First-principles data

crystal  symmetry  case  theory  remark  result
Ti₂TaIr  -  (110) film, about 9 Å thick, with Rh for the outermost Ir  BLYP  -  near-Fermi-level density of states (DOS, window half-width ≈ 0.2 eV) 1.022 states/eV per atom
La₃Rh₂Pt₇  C2/m  neutral point defect V_Pt (7-fold site), 36-atom cell, from the pure elements  PET-OMat-S (machine-learned potential)  -  formation enthalpy 2.1 eV
Pt₂Al  Pnma  point defect Sn_Pt (site 1 of 2), 1 in 16  HSE06  doubtful: it includes the strain energy of another functional's geometry  substitution energy 1.2 eV
TiFe₄Zn  F4̄3m  -  r²SCAN  doubtful  cell length a 6.763 Å
ordered LaIr₂Ge₀.₅Si₁.₅  P4̄m2  neutral point defect Irᵢ, 30-atom cell, from the pure elements  HSE06  doubtful: it includes the strain energy of another functional's geometry  formation enthalpy 2.0 eV
W₇Ag(010) slab  Cmmm  8.9 Å film  r²SCAN  -  mean distance to the closest neighbouring atom 2.669 Å; height difference between the highest and lowest nuclei in the film 6.981 Å; closest atom–atom distance 2.561 Å
La₃ScO₆  Amm2  point defect N_O (next to 2 Sc), 1 in 18  PBEsol  -  total spin magnetic moment of the cell 1 μB; largest atomic spin magnetic moment 0.610 μB
Sr₆RhSb₂(101̄0) slab  P6̄2m  15.0 Å film  HSE06  doubtful: it includes the strain energy of another functional's geometry  surface formation energy 0.4 J/m2
Ba₂LaRuO₆  P1̄  point defect Br_Ru, 1 in 4  PBEsol0  not the ground state  calculated widest DOS gap near the Fermi level E_F 2.110 eV; calculated energy of the lowest unoccupied state relative to the highest occupied state 2.110 eV; total spin magnetic moment of the cell 9 μB; largest atomic spin magnetic moment 1.890 μB
Pd₆NiCu  P4/mmm  neutral point defect Ni_Cu, 32-atom cell, from the pure elements  MACE-MPA-0 (machine-learned potential)  -  formation enthalpy 0.4 eV
CaPdNiP₂  -  (100) film, about 8 Å thick  r²SCAN  -  E_vac − E_F 3.9 eV
RbKAuP  Amm2  neutral point defect K_Au, 32-atom cell  GW (G0W0 from PBEsol)  -  calculated widest DOS gap near the Fermi level E_F 1.190 eV; calculated energy of the lowest unoccupied state relative to the highest occupied state 1.190 eV
KAuCdSe₂  P1̄  neutral point defect Auᵢ, 30-atom cell, from the pure elements  PET-OMAD-S (machine-learned potential)  -  formation enthalpy 0.9 eV
ScMnF₅  C2/c  neutral point defect Cuᵢ, 28-atom cell, from the pure elements  LDA  doubtful: it includes the strain energy of another functional's geometry  formation enthalpy 2.6 eV
Ca₂Pd₂Cu(100) slab  Immm  6.4 Å film  HISS  doubtful: it includes the strain energy of another functional's geometry  surface formation energy 1.0 J/m2
Sr₃YPt₈  Cm  neutral point defect V_Sr (next to 12 Pt and 4 Sr), 36-atom cell, from the pure elements  PBEsol  -  formation enthalpy 2.1 eV
PdTeSe(010) slab  P2₁/m  9.8 Å film  HSE06  -  near-Fermi-level density of states (DOS, window half-width ≈ 0.2 eV) 0.213 states/eV per atom
stannite-type Cu₂CoSnSe₄  -  point defect Pb_Cu, 1 in 8  SCAN+rVV10  doubtful  total spin magnetic moment of the cell 0.093 μB; largest atomic spin magnetic moment 2.280 μB
LuPdAl  P31m  Ni substituting for Pd (6-fold site), 1 in 9  r2SCAN+rVV10  -  near-Fermi-level density of states (DOS, window half-width ≈ 0.4 eV) 0.590 states/eV per atom
Tl2ZnF4  I4/mmm  (100) surface, 4.1 Å film  r2SCAN+SOC  -  EA 2.3 eV
ordered HfTaS₀.₅Se₃.₅  P3m1  neutral point defect V_Hf (site 1 of 2), 36-atom cell  rev-vdW-DF2  -  near-Fermi-level density of states (DOS, window half-width ≈ 0.4 eV) 0.461 states/eV per atom
MgSc2Hf  P4/mmm  neutral Mg-on-Sc antisite, 48-atom cell  r²SCAN  -  near-Fermi-level density of states (DOS, window half-width ≈ 0.4 eV) 0.934 states/eV per atom
Li₂TiN₂(112̄0) slab  P3̄m1  9.1 Å film  GAM  -  surface formation energy 1.0 J/m2
YCoC  P42/mmc  N substituting for C, 1 in 8  HSE06  doubtful  total spin magnetic moment of the cell 14.88 μB